Simulation summary

* TiZrSi$_4$ (010) surface [P2$_1$/m, monoclinic], 7.3 Å thick film: GGA-PBE work function 4.3 eV
* beta-Sn [I41/amd], (110) surface, 6.3 Å film: WC work function 4.1 eV [experiment: Sn (I41/amd): work function = 4.5 eV]
* NiCoFe (100) surface [I4mm, tetragonal], 6.1 Å thick film: BLYP work function 3.8 eV
* 1T-TiSe2 [P-3m1], sheet, 3 layers: DFT-LDA work function 5.6 eV
* SnSTe [P3m1, trigonal], free-standing 2D crystal, 1 ML: PBEsol+D3(BJ)+SOC (remark: doubtful) work function 4.9 eV
* AuPd (11$\bar{2}$0) surface [R$\bar{3}$m, rhombohedral], 8.4 Å thick film: rSCAN work function 5.1 eV
* Al$_2$NiCo (100) surface [Pmma, orthorhombic], 6.1 Å thick film: GGA-PBE work function 5.0 eV
* CuCrS2 [R3m], (11-20) surface, 5.2 Å film: GGA-PBEsol work function 5.0 eV
* BiSb$_3$Te$_6$, Cl-on-Te substitution (site 2 of 6) in a sheet, 1 of 12 replaced: HSEsol (remark: doubtful) work function 4.5 eV
* tungsten carbide, (11$\bar{2}$0)-oriented slab, approximately 9 Å thick, with P on the outermost C sites: optB88-vdW work function 5.3 eV
* MnP-type palladium monogermanide (010) surface [Pnma, orthorhombic], 5.4 Å thick film: GGA-PBEsol work function 4.5 eV
* Al$_4$WTi (010) surface [Amm2, orthorhombic], 3.9 Å thick film: GGA-PBE work function 4.3 eV
* FeCo2Ni3 [P4mm], (110) surface, 5.2 Å film: GGA-PBEsol work function 4.9 eV
* germanium diselenide, (110)-oriented slab, approximately 7 Å thick, with O on the outermost Se sites: GGA-PBEsol work function 4.9 eV
* TaWSi4 [Cmmm], (010) surface, 8.0 Å film: GGA-PBEsol work function 4.3 eV
* fluorite-type titanium hydride (111) surface, 10.2 Å thick film: GGA-PBE work function 4.2 eV